Relaxed structures from a DFT study of interstitial F in CaF2 (Fm-3m)

They can include metastable forms and reference structures, such as a clean host or a free molecule. Learned potentials proposed many of the starting structures, and made any amorphous part.

A periodic cell (40 Ca and 81 F atoms, charge -1), relaxed in HSE06:
121
Lattice="-5.4386 8.1578 8.1578 -8.1578 8.1578 -5.4386 -8.1578 -5.4386 8.1578" pbc="T T T"
F -6.792 6.799 -4.079
Ca -8.168 5.452 -2.725
F -6.801 4.088 -1.369
F -4.076 4.089 -1.368
F -9.504 6.8 -1.364
F -6.789 6.796 -1.362
F -9.506 9.517 -1.362
Ca -0.01 -0.004 0.012
Ca -2.701 2.745 -0.021
Ca -10.86 5.42 0.024
Ca -5.436 5.431 0.011
Ca -8.171 8.154 -0.014
Ca -10.852 10.901 0.022
F -6.889 1.451 1.27
F -3.989 1.45 1.269
F -1.345 1.357 1.36
F -12.234 4.072 1.368
F -9.509 4.075 1.37
F -6.792 4.095 1.357
F -4.077 4.092 1.36
F -12.235 6.8 1.371
F -9.507 6.796 1.362
F -6.794 6.809 1.355
F -12.235 9.517 1.371
F -9.509 9.524 1.363
F -12.233 12.244 1.365
Ca -8.026 0 2.718
F -5.437 0.003 2.717
Ca -2.852 0.002 2.72
Ca -5.438 2.588 2.719
Ca -10.867 2.708 2.724
Ca -8.136 5.434 2.722
Ca -13.594 5.451 2.711
Ca -10.886 8.16 2.705
Ca -13.591 10.858 2.711
F -12.243 1.361 4.079
F -9.533 1.362 4.08
F -14.947 4.078 4.075
F -12.233 4.081 4.08
F -9.522 4.092 4.085
F -6.795 4.094 4.074
F -4.077 4.091 4.077
F -14.952 6.795 4.088
F -12.236 6.802 4.078
F -9.518 6.801 4.068
F -6.797 6.809 4.076
F -14.955 9.517 4.089
F -12.237 9.516 4.079
F -9.522 9.522 4.069
F -14.951 12.226 4.072
F -12.24 12.237 4.077
F -14.941 14.956 4.077
F -6.888 -1.447 4.168
F -3.99 -1.449 4.168
F -6.89 1.45 4.168
F -3.989 1.451 4.169
Ca -5.438 0.001 5.307
Ca -10.867 0.006 5.426
Ca -13.591 2.718 5.435
Ca -16.329 5.426 5.433
Ca -5.434 5.431 5.418
Ca -10.882 5.46 5.447
Ca -8.18 8.156 5.443
Ca -16.338 10.883 5.435
Ca -10.88 10.867 5.446
Ca -8.183 2.74 5.458
Ca -13.587 8.158 5.452
F -6.801 -4.086 6.806
F -6.792 -1.361 6.813
F -9.509 -1.347 6.792
F -12.233 1.363 6.799
F -9.522 1.367 6.809
F -6.795 1.356 6.812
F -14.961 4.065 6.783
F -12.24 4.074 6.792
F -9.529 4.088 6.806
F -6.787 4.072 6.789
F -17.667 6.802 6.803
F -14.964 6.794 6.795
F -12.238 6.801 6.787
F -9.52 6.804 6.784
F -6.793 6.793 6.786
F -17.68 9.509 6.802
F -14.966 9.522 6.795
F -12.239 9.518 6.786
F -9.523 9.521 6.782
F -17.681 12.222 6.8
F -14.964 12.243 6.787
Ca -13.621 5.417 8.135
Ca -8.133 5.42 8.137
Ca -19.038 10.886 8.146
Ca -13.614 10.898 8.133
Ca -8.136 0.004 8.152
Ca -10.882 2.729 8.178
Ca -16.303 8.164 8.171
Ca -10.877 8.159 8.289
F -12.326 6.709 9.427
F -9.426 6.709 9.427
F -9.507 -1.356 9.514
F -12.236 1.36 9.52
F -9.518 1.35 9.519
F -14.964 4.077 9.512
F -12.238 4.069 9.519
F -9.52 4.065 9.522
F -17.67 6.815 9.532
F -14.967 6.801 9.519
F -20.398 9.517 9.516
F -17.685 9.522 9.519
F -14.971 9.518 9.52
Ca -10.886 -0.013 10.878
Ca -13.588 2.734 10.876
Ca -16.303 5.454 10.882
Ca -10.877 5.571 10.877
Ca -19.04 8.162 10.88
F -12.237 1.361 12.233
F -14.966 4.077 12.239
F -12.239 4.068 12.236
F -17.685 6.802 12.24
F -14.97 6.803 12.235
Ca -13.614 5.415 13.616
F -14.964 4.069 14.961

The perfect supercell (40 Ca and 80 F atoms), relaxed in HSE06:
120
Lattice="-5.4386 8.1578 8.1578 -8.1578 8.1578 -5.4386 -8.1578 -5.4386 8.1578" pbc="T T T"
F -6.798 6.798 -4.079
Ca -8.158 5.439 -2.719
F -6.798 4.079 -1.36
F -4.079 4.079 -1.36
F -9.517 6.798 -1.36
F -6.798 6.798 -1.36
F -9.517 9.517 -1.36
Ca 0 0 0
Ca -8.158 2.719 0
Ca -2.719 2.719 0
Ca -10.877 5.439 0
Ca -5.439 5.439 0
Ca -8.158 8.158 0
Ca -10.877 10.877 0
F -6.798 1.36 1.36
F -4.079 1.36 1.36
F -1.36 1.36 1.36
F -12.237 4.079 1.36
F -9.517 4.079 1.36
F -6.798 4.079 1.36
F -4.079 4.079 1.36
F -12.237 6.798 1.36
F -9.517 6.798 1.36
F -6.798 6.798 1.36
F -12.237 9.517 1.36
F -9.517 9.517 1.36
F -12.237 12.237 1.36
Ca -8.158 0 2.719
Ca -2.719 0 2.719
Ca -10.877 2.719 2.719
Ca -5.439 2.719 2.719
Ca -13.596 5.439 2.719
Ca -8.158 5.439 2.719
Ca -10.877 8.158 2.719
Ca -13.596 10.877 2.719
F -6.798 -1.36 4.079
F -4.079 -1.36 4.079
F -12.237 1.36 4.079
F -9.517 1.36 4.079
F -6.798 1.36 4.079
F -4.079 1.36 4.079
F -14.956 4.079 4.079
F -12.237 4.079 4.079
F -9.517 4.079 4.079
F -6.798 4.079 4.079
F -4.079 4.079 4.079
F -14.956 6.798 4.079
F -12.237 6.798 4.079
F -9.517 6.798 4.079
F -6.798 6.798 4.079
F -14.956 9.517 4.079
F -12.237 9.517 4.079
F -9.517 9.517 4.079
F -14.956 12.237 4.079
F -12.237 12.237 4.079
F -14.956 14.956 4.079
Ca -8.158 -2.719 5.439
Ca -10.877 0 5.439
Ca -5.439 0 5.439
Ca -13.596 2.719 5.439
Ca -8.158 2.719 5.439
Ca -16.316 5.439 5.439
Ca -10.877 5.439 5.439
Ca -5.439 5.439 5.439
Ca -13.596 8.158 5.439
Ca -8.158 8.158 5.439
Ca -16.316 10.877 5.439
Ca -10.877 10.877 5.439
F -6.798 -4.079 6.798
F -9.517 -1.36 6.798
F -6.798 -1.36 6.798
F -12.237 1.36 6.798
F -9.517 1.36 6.798
F -6.798 1.36 6.798
F -14.956 4.079 6.798
F -12.237 4.079 6.798
F -9.517 4.079 6.798
F -6.798 4.079 6.798
F -17.675 6.798 6.798
F -14.956 6.798 6.798
F -12.237 6.798 6.798
F -9.517 6.798 6.798
F -6.798 6.798 6.798
F -17.675 9.517 6.798
F -14.956 9.517 6.798
F -12.237 9.517 6.798
F -9.517 9.517 6.798
F -17.675 12.237 6.798
F -14.956 12.237 6.798
Ca -8.158 0 8.158
Ca -10.877 2.719 8.158
Ca -13.596 5.439 8.158
Ca -8.158 5.439 8.158
Ca -16.316 8.158 8.158
Ca -10.877 8.158 8.158
Ca -19.035 10.877 8.158
F -9.517 -1.36 9.517
F -12.237 1.36 9.517
F -9.517 1.36 9.517
F -14.956 4.079 9.517
F -12.237 4.079 9.517
F -9.517 4.079 9.517
F -17.675 6.798 9.517
F -14.956 6.798 9.517
F -12.237 6.798 9.517
F -9.517 6.798 9.517
F -20.395 9.517 9.517
F -17.675 9.517 9.517
F -14.956 9.517 9.517
Ca -10.877 0 10.877
Ca -13.596 2.719 10.877
Ca -16.316 5.439 10.877
Ca -10.877 5.439 10.877
Ca -19.035 8.158 10.877
F -12.237 1.36 12.237
F -14.956 4.079 12.237
F -12.237 4.079 12.237
F -17.675 6.798 12.237
F -14.956 6.798 12.237
F -14.956 4.079 14.956

A periodic cell (40 Ca and 81 F atoms, charge +1), relaxed in HSE06:
121
Lattice="-5.4386 8.1578 8.1578 -8.1578 8.1578 -5.4386 -8.1578 -5.4386 8.1578" pbc="T T T"
Ca -8.156 8.131 -5.412
F -6.791 6.789 -4.078
Ca -8.156 5.441 -2.72
F -6.807 4.079 -1.37
F -4.088 4.075 -1.366
F -9.543 6.796 -1.359
F -6.807 6.8 -1.368
F -9.527 9.521 -1.347
Ca -2.757 2.717 0.039
Ca -10.876 5.424 -0.007
Ca -5.449 5.438 -0.032
Ca -8.173 8.153 -0.009
Ca -10.854 10.9 0.009
F -6.793 4.079 1.345
F -4.076 4.099 1.346
F -6.821 6.776 1.334
F -6.84 1.369 1.374
F -4.101 1.365 1.386
F -1.372 1.359 1.384
F -12.251 4.073 1.351
F -9.526 4.076 1.358
F -12.19 6.777 1.418
F -9.517 6.791 1.361
F -12.154 9.549 1.439
F -9.489 9.51 1.373
F -12.239 12.239 1.351
Ca -2.717 0.017 2.737
Ca -10.894 2.736 2.725
Ca -5.393 2.776 2.671
Ca -13.61 5.424 2.727
Ca -8.172 5.416 2.711
Ca -13.577 10.897 2.743
Ca -10.828 8.151 2.772
F -9.507 1.364 4.038
F -4.122 -1.358 4.084
F -6.794 -0.323 4.079
F -12.23 1.359 4.077
F -4.094 1.379 4.126
F -6.802 1.548 4.079
F -6.803 4.043 4.076
F -14.965 4.073 4.073
F -12.251 4.078 4.076
F -9.534 4.078 4.088
F -4.07 4.102 4.062
F -14.957 6.795 4.052
F -12.239 6.793 4.097
F -9.512 6.781 4.091
F -6.807 6.766 4.06
F -14.947 9.514 4.061
F -12.225 9.511 4.104
F -9.494 9.51 4.101
F -14.929 12.242 4.078
F -12.215 12.235 4.083
F -14.95 14.956 4.085
Ca -10.883 0.005 5.424
Ca -13.604 2.715 5.436
Ca -16.316 5.435 5.433
Ca -10.896 5.441 5.446
Ca -5.427 5.435 5.429
Ca -13.592 8.151 5.437
Ca -16.289 10.856 5.425
Ca -10.874 10.873 5.446
Ca -8.215 2.767 5.493
Ca -8.174 8.125 5.452
Ca -8.345 -2.761 5.625
Ca -5.25 0.034 5.632
F -6.837 -4.095 6.788
F -6.8 -1.363 6.754
F -9.569 -1.347 6.844
F -12.234 1.353 6.783
F -9.509 1.357 6.783
F -6.757 1.372 6.787
F -14.962 4.073 6.799
F -12.244 4.067 6.8
F -9.537 4.092 6.799
F -6.798 4.081 6.793
F -17.682 6.798 6.785
F -14.953 6.788 6.779
F -12.24 6.794 6.827
F -9.522 6.793 6.799
F -6.778 6.792 6.782
F -17.676 9.515 6.793
F -14.956 9.508 6.771
F -12.245 9.516 6.813
F -9.538 9.513 6.816
F -17.686 12.223 6.76
F -14.967 12.237 6.792
F -6.87 9.475 6.876
Ca -10.886 2.693 8.14
Ca -13.592 5.414 8.149
Ca -8.11 5.448 8.122
Ca -16.345 8.143 8.106
Ca -13.602 10.895 8.131
Ca -8.147 0.009 8.159
Ca -10.894 8.17 8.158
Ca -18.983 10.822 8.216
F -9.439 4.041 9.444
F -15.026 9.548 9.439
F -9.515 -1.359 9.52
F -12.254 1.351 9.499
F -9.518 1.356 9.508
F -14.94 4.064 9.523
F -12.195 4.062 9.526
F -17.673 6.793 9.519
F -15.001 6.772 9.462
F -9.466 6.819 9.473
F -20.383 9.505 9.524
F -17.672 9.495 9.53
F -12.237 6.791 9.563
Ca -10.688 5.402 10.689
Ca -13.782 8.186 10.688
Ca -13.66 2.655 10.816
Ca -10.871 0.015 10.862
Ca -16.311 5.416 10.885
Ca -19.028 8.141 10.887
F -12.237 1.388 12.23
F -12.238 3.874 12.232
F -12.227 5.746 12.244
F -17.645 6.787 12.235
F -14.907 6.789 12.233
F -14.94 4.051 12.277

A periodic cell (40 Ca and 81 F atoms, net moment 1 μB), relaxed in HSE06:
121
Lattice="-5.4386 8.1578 8.1578 -8.1578 8.1578 -5.4386 -8.1578 -5.4386 8.1578" pbc="T T T"
F -6.805 6.807 -4.092
Ca -8.158 5.451 -2.73
F -6.807 4.088 -1.372
F -4.096 4.087 -1.372
F -9.483 6.814 -1.374
F -6.786 6.811 -1.376
F -9.522 9.534 -1.366
Ca -8.172 2.743 -0.021
Ca -2.739 2.729 -0.006
Ca -5.449 5.443 -0.017
Ca -10.895 5.474 -0.032
Ca -8.163 8.168 -0.013
Ca -10.878 10.894 -0.005
F -6.822 1.372 1.346
F -1.361 1.381 1.346
F -12.271 4.112 1.327
F -9.546 4.098 1.337
F -6.815 4.082 1.349
F -9.521 6.814 1.345
F -6.819 6.792 1.335
F -4.094 1.363 1.357
F -4.1 4.079 1.351
F -12.203 6.853 1.404
F -12.224 9.544 1.369
F -9.511 9.535 1.357
F -12.243 12.248 1.351
Ca -2.703 0.031 2.691
Ca -10.909 2.75 2.697
Ca -5.45 2.716 2.716
Ca -8.178 5.439 2.701
Ca -13.63 5.472 2.706
Ca -10.867 8.179 2.731
Ca -13.598 10.895 2.715
F -3.982 -1.272 3.99
F -12.256 4.1 4.049
F -6.765 -1.392 4.112
F -6.812 1.297 4.068
F -12.245 1.373 4.062
F -9.538 1.377 4.053
F -4.09 1.392 4.09
F -14.967 4.093 4.083
F -9.533 4.086 4.061
F -6.814 4.056 4.064
F -4.092 4.079 4.068
F -14.97 6.813 4.113
F -12.251 6.812 4.095
F -9.529 6.804 4.067
F -6.82 6.788 4.062
F -14.961 9.527 4.069
F -12.246 9.532 4.081
F -9.528 9.534 4.081
F -14.951 12.248 4.064
F -12.226 12.25 4.069
F -14.967 14.961 4.066
F -5.651 -2.508 5.228
Ca -10.879 0.005 5.425
Ca -13.604 2.733 5.423
Ca -8.164 2.718 5.426
Ca -10.891 5.445 5.425
Ca -5.449 5.439 5.424
Ca -16.319 5.453 5.437
Ca -13.603 8.166 5.441
Ca -8.175 8.156 5.432
Ca -16.307 10.874 5.419
Ca -10.884 10.887 5.433
Ca -5.394 0.023 5.486
F -17.639 12.201 6.742
F -6.853 -4.115 6.835
F -9.558 -1.368 6.787
F -12.235 1.365 6.777
F -9.519 1.362 6.781
F -6.788 1.397 6.787
F -14.96 4.092 6.798
F -12.247 4.089 6.772
F -9.526 4.08 6.774
F -6.807 4.091 6.782
F -17.687 6.809 6.79
F -14.964 6.811 6.81
F -12.246 6.805 6.824
F -9.533 6.802 6.779
F -6.809 6.802 6.783
F -17.693 9.517 6.783
F -14.966 9.529 6.789
F -12.247 9.528 6.796
F -9.536 9.521 6.798
F -14.956 12.255 6.782
F -6.891 -1.272 6.895
Ca -10.889 2.724 8.133
Ca -8.163 5.443 8.134
Ca -16.34 8.174 8.139
Ca -19.07 10.895 8.123
Ca -8.19 0.028 8.174
Ca -13.602 5.446 8.159
Ca -5.453 8.148 8.162
Ca -10.887 8.16 8.159
F -9.538 -1.348 9.513
F -12.253 1.36 9.493
F -9.541 1.376 9.512
F -14.957 4.089 9.514
F -12.227 4.086 9.474
F -9.507 4.074 9.483
F -17.68 6.817 9.512
F -14.972 6.82 9.509
F -9.529 6.79 9.478
F -20.407 9.515 9.5
F -17.695 9.546 9.497
F -14.981 9.543 9.496
F -12.249 6.808 9.581
Ca -13.629 2.697 10.844
Ca -13.652 8.212 10.824
Ca -10.897 0.004 10.868
Ca -16.313 5.448 10.875
Ca -10.832 5.393 10.851
Ca -19.04 8.173 10.862
F -12.328 3.984 12.142
F -12.256 1.331 12.22
F -14.993 4.082 12.244
F -17.654 6.81 12.226
F -14.894 6.808 12.228
Ca -13.621 5.392 13.641
F -14.987 4.07 14.96

The perfect supercell (40 Ca and 80 F atoms), relaxed in DD-r2SCAN:
120
Lattice="-5.4386 8.1578 8.1578 -8.1578 8.1578 -5.4386 -8.1578 -5.4386 8.1578" pbc="T T T"
F -6.798 6.798 -4.079
Ca -8.158 5.439 -2.719
F -6.798 4.079 -1.36
F -4.079 4.079 -1.36
F -9.517 6.798 -1.36
F -6.798 6.798 -1.36
F -9.517 9.517 -1.36
Ca 0 0 0
Ca -8.158 2.719 0
Ca -2.719 2.719 0
Ca -10.877 5.439 0
Ca -5.439 5.439 0
Ca -8.158 8.158 0
Ca -10.877 10.877 0
F -6.798 1.36 1.36
F -4.079 1.36 1.36
F -1.36 1.36 1.36
F -12.237 4.079 1.36
F -9.517 4.079 1.36
F -6.798 4.079 1.36
F -4.079 4.079 1.36
F -12.237 6.798 1.36
F -9.517 6.798 1.36
F -6.798 6.798 1.36
F -12.237 9.517 1.36
F -9.517 9.517 1.36
F -12.237 12.237 1.36
Ca -8.158 0 2.719
Ca -2.719 0 2.719
Ca -10.877 2.719 2.719
Ca -5.439 2.719 2.719
Ca -13.596 5.439 2.719
Ca -8.158 5.439 2.719
Ca -10.877 8.158 2.719
Ca -13.596 10.877 2.719
F -6.798 -1.36 4.079
F -4.079 -1.36 4.079
F -12.237 1.36 4.079
F -9.517 1.36 4.079
F -6.798 1.36 4.079
F -4.079 1.36 4.079
F -14.956 4.079 4.079
F -12.237 4.079 4.079
F -9.517 4.079 4.079
F -6.798 4.079 4.079
F -4.079 4.079 4.079
F -14.956 6.798 4.079
F -12.237 6.798 4.079
F -9.517 6.798 4.079
F -6.798 6.798 4.079
F -14.956 9.517 4.079
F -12.237 9.517 4.079
F -9.517 9.517 4.079
F -14.956 12.237 4.079
F -12.237 12.237 4.079
F -14.956 14.956 4.079
Ca -8.158 -2.719 5.439
Ca -10.877 0 5.439
Ca -5.439 0 5.439
Ca -13.596 2.719 5.439
Ca -8.158 2.719 5.439
Ca -16.316 5.439 5.439
Ca -10.877 5.439 5.439
Ca -5.439 5.439 5.439
Ca -13.596 8.158 5.439
Ca -8.158 8.158 5.439
Ca -16.316 10.877 5.439
Ca -10.877 10.877 5.439
F -6.798 -4.079 6.798
F -9.517 -1.36 6.798
F -6.798 -1.36 6.798
F -12.237 1.36 6.798
F -9.517 1.36 6.798
F -6.798 1.36 6.798
F -14.956 4.079 6.798
F -12.237 4.079 6.798
F -9.517 4.079 6.798
F -6.798 4.079 6.798
F -17.675 6.798 6.798
F -14.956 6.798 6.798
F -12.237 6.798 6.798
F -9.517 6.798 6.798
F -6.798 6.798 6.798
F -17.675 9.517 6.798
F -14.956 9.517 6.798
F -12.237 9.517 6.798
F -9.517 9.517 6.798
F -17.675 12.237 6.798
F -14.956 12.237 6.798
Ca -8.158 0 8.158
Ca -10.877 2.719 8.158
Ca -13.596 5.439 8.158
Ca -8.158 5.439 8.158
Ca -16.316 8.158 8.158
Ca -10.877 8.158 8.158
Ca -19.035 10.877 8.158
F -9.517 -1.36 9.517
F -12.237 1.36 9.517
F -9.517 1.36 9.517
F -14.956 4.079 9.517
F -12.237 4.079 9.517
F -9.517 4.079 9.517
F -17.675 6.798 9.517
F -14.956 6.798 9.517
F -12.237 6.798 9.517
F -9.517 6.798 9.517
F -20.395 9.517 9.517
F -17.675 9.517 9.517
F -14.956 9.517 9.517
Ca -10.877 0 10.877
Ca -13.596 2.719 10.877
Ca -16.316 5.439 10.877
Ca -10.877 5.439 10.877
Ca -19.035 8.158 10.877
F -12.237 1.36 12.237
F -14.956 4.079 12.237
F -12.237 4.079 12.237
F -17.675 6.798 12.237
F -14.956 6.798 12.237
F -14.956 4.079 14.956

The perfect supercell (40 Ca and 80 F atoms), relaxed in HISS:
120
Lattice="-5.4386 8.1578 8.1578 -8.1578 8.1578 -5.4386 -8.1578 -5.4386 8.1578" pbc="T T T"
F -6.798 6.798 -4.079
Ca -8.158 5.439 -2.719
F -6.798 4.079 -1.36
F -4.079 4.079 -1.36
F -9.517 6.798 -1.36
F -6.798 6.798 -1.36
F -9.517 9.517 -1.36
Ca 0 0 0
Ca -8.158 2.719 0
Ca -2.719 2.719 0
Ca -10.877 5.439 0
Ca -5.439 5.439 0
Ca -8.158 8.158 0
Ca -10.877 10.877 0
F -6.798 1.36 1.36
F -4.079 1.36 1.36
F -1.36 1.36 1.36
F -12.237 4.079 1.36
F -9.517 4.079 1.36
F -6.798 4.079 1.36
F -4.079 4.079 1.36
F -12.237 6.798 1.36
F -9.517 6.798 1.36
F -6.798 6.798 1.36
F -12.237 9.517 1.36
F -9.517 9.517 1.36
F -12.237 12.237 1.36
Ca -8.158 0 2.719
Ca -2.719 0 2.719
Ca -10.877 2.719 2.719
Ca -5.439 2.719 2.719
Ca -13.596 5.439 2.719
Ca -8.158 5.439 2.719
Ca -10.877 8.158 2.719
Ca -13.596 10.877 2.719
F -6.798 -1.36 4.079
F -4.079 -1.36 4.079
F -12.237 1.36 4.079
F -9.517 1.36 4.079
F -6.798 1.36 4.079
F -4.079 1.36 4.079
F -14.956 4.079 4.079
F -12.237 4.079 4.079
F -9.517 4.079 4.079
F -6.798 4.079 4.079
F -4.079 4.079 4.079
F -14.956 6.798 4.079
F -12.237 6.798 4.079
F -9.517 6.798 4.079
F -6.798 6.798 4.079
F -14.956 9.517 4.079
F -12.237 9.517 4.079
F -9.517 9.517 4.079
F -14.956 12.237 4.079
F -12.237 12.237 4.079
F -14.956 14.956 4.079
Ca -8.158 -2.719 5.439
Ca -10.877 0 5.439
Ca -5.439 0 5.439
Ca -13.596 2.719 5.439
Ca -8.158 2.719 5.439
Ca -16.316 5.439 5.439
Ca -10.877 5.439 5.439
Ca -5.439 5.439 5.439
Ca -13.596 8.158 5.439
Ca -8.158 8.158 5.439
Ca -16.316 10.877 5.439
Ca -10.877 10.877 5.439
F -6.798 -4.079 6.798
F -9.517 -1.36 6.798
F -6.798 -1.36 6.798
F -12.237 1.36 6.798
F -9.517 1.36 6.798
F -6.798 1.36 6.798
F -14.956 4.079 6.798
F -12.237 4.079 6.798
F -9.517 4.079 6.798
F -6.798 4.079 6.798
F -17.675 6.798 6.798
F -14.956 6.798 6.798
F -12.237 6.798 6.798
F -9.517 6.798 6.798
F -6.798 6.798 6.798
F -17.675 9.517 6.798
F -14.956 9.517 6.798
F -12.237 9.517 6.798
F -9.517 9.517 6.798
F -17.675 12.237 6.798
F -14.956 12.237 6.798
Ca -8.158 0 8.158
Ca -10.877 2.719 8.158
Ca -13.596 5.439 8.158
Ca -8.158 5.439 8.158
Ca -16.316 8.158 8.158
Ca -10.877 8.158 8.158
Ca -19.035 10.877 8.158
F -9.517 -1.36 9.517
F -12.237 1.36 9.517
F -9.517 1.36 9.517
F -14.956 4.079 9.517
F -12.237 4.079 9.517
F -9.517 4.079 9.517
F -17.675 6.798 9.517
F -14.956 6.798 9.517
F -12.237 6.798 9.517
F -9.517 6.798 9.517
F -20.395 9.517 9.517
F -17.675 9.517 9.517
F -14.956 9.517 9.517
Ca -10.877 0 10.877
Ca -13.596 2.719 10.877
Ca -16.316 5.439 10.877
Ca -10.877 5.439 10.877
Ca -19.035 8.158 10.877
F -12.237 1.36 12.237
F -14.956 4.079 12.237
F -12.237 4.079 12.237
F -17.675 6.798 12.237
F -14.956 6.798 12.237
F -14.956 4.079 14.956

The perfect supercell (40 Ca and 80 F atoms), relaxed in r2SCAN:
120
Lattice="-5.4386 8.1578 8.1578 -8.1578 8.1578 -5.4386 -8.1578 -5.4386 8.1578" pbc="T T T"
F -6.798 6.798 -4.079
Ca -8.158 5.439 -2.719
F -6.798 4.079 -1.36
F -4.079 4.079 -1.36
F -9.517 6.798 -1.36
F -6.798 6.798 -1.36
F -9.517 9.517 -1.36
Ca 0 0 0
Ca -8.158 2.719 0
Ca -2.719 2.719 0
Ca -10.877 5.439 0
Ca -5.439 5.439 0
Ca -8.158 8.158 0
Ca -10.877 10.877 0
F -6.798 1.36 1.36
F -4.079 1.36 1.36
F -1.36 1.36 1.36
F -12.237 4.079 1.36
F -9.517 4.079 1.36
F -6.798 4.079 1.36
F -4.079 4.079 1.36
F -12.237 6.798 1.36
F -9.517 6.798 1.36
F -6.798 6.798 1.36
F -12.237 9.517 1.36
F -9.517 9.517 1.36
F -12.237 12.237 1.36
Ca -8.158 0 2.719
Ca -2.719 0 2.719
Ca -10.877 2.719 2.719
Ca -5.439 2.719 2.719
Ca -13.596 5.439 2.719
Ca -8.158 5.439 2.719
Ca -10.877 8.158 2.719
Ca -13.596 10.877 2.719
F -6.798 -1.36 4.079
F -4.079 -1.36 4.079
F -12.237 1.36 4.079
F -9.517 1.36 4.079
F -6.798 1.36 4.079
F -4.079 1.36 4.079
F -14.956 4.079 4.079
F -12.237 4.079 4.079
F -9.517 4.079 4.079
F -6.798 4.079 4.079
F -4.079 4.079 4.079
F -14.956 6.798 4.079
F -12.237 6.798 4.079
F -9.517 6.798 4.079
F -6.798 6.798 4.079
F -14.956 9.517 4.079
F -12.237 9.517 4.079
F -9.517 9.517 4.079
F -14.956 12.237 4.079
F -12.237 12.237 4.079
F -14.956 14.956 4.079
Ca -8.158 -2.719 5.439
Ca -10.877 0 5.439
Ca -5.439 0 5.439
Ca -13.596 2.719 5.439
Ca -8.158 2.719 5.439
Ca -16.316 5.439 5.439
Ca -10.877 5.439 5.439
Ca -5.439 5.439 5.439
Ca -13.596 8.158 5.439
Ca -8.158 8.158 5.439
Ca -16.316 10.877 5.439
Ca -10.877 10.877 5.439
F -6.798 -4.079 6.798
F -9.517 -1.36 6.798
F -6.798 -1.36 6.798
F -12.237 1.36 6.798
F -9.517 1.36 6.798
F -6.798 1.36 6.798
F -14.956 4.079 6.798
F -12.237 4.079 6.798
F -9.517 4.079 6.798
F -6.798 4.079 6.798
F -17.675 6.798 6.798
F -14.956 6.798 6.798
F -12.237 6.798 6.798
F -9.517 6.798 6.798
F -6.798 6.798 6.798
F -17.675 9.517 6.798
F -14.956 9.517 6.798
F -12.237 9.517 6.798
F -9.517 9.517 6.798
F -17.675 12.237 6.798
F -14.956 12.237 6.798
Ca -8.158 0 8.158
Ca -10.877 2.719 8.158
Ca -13.596 5.439 8.158
Ca -8.158 5.439 8.158
Ca -16.316 8.158 8.158
Ca -10.877 8.158 8.158
Ca -19.035 10.877 8.158
F -9.517 -1.36 9.517
F -12.237 1.36 9.517
F -9.517 1.36 9.517
F -14.956 4.079 9.517
F -12.237 4.079 9.517
F -9.517 4.079 9.517
F -17.675 6.798 9.517
F -14.956 6.798 9.517
F -12.237 6.798 9.517
F -9.517 6.798 9.517
F -20.395 9.517 9.517
F -17.675 9.517 9.517
F -14.956 9.517 9.517
Ca -10.877 0 10.877
Ca -13.596 2.719 10.877
Ca -16.316 5.439 10.877
Ca -10.877 5.439 10.877
Ca -19.035 8.158 10.877
F -12.237 1.36 12.237
F -14.956 4.079 12.237
F -12.237 4.079 12.237
F -17.675 6.798 12.237
F -14.956 6.798 12.237
F -14.956 4.079 14.956
